Calculated properties

Within GGA-PBEsol, rhombohedral ordered Zn3P0.5As1.5 [R-3m, no. 166] is found to have an atomic volume of 19.3 Å³/atom.

Within GGA-PBEsol, hexagonal ordered Ge1.5Si1.5N4 [P-6, no. 174] (ε_biax = -1.2% in the (0001) plane) is found to have an E(ε) − E(0) of 4.770 meV/atom and an average in-plane stress (σxx + σyy)/2 (tensile > 0) of -5.655 GPa.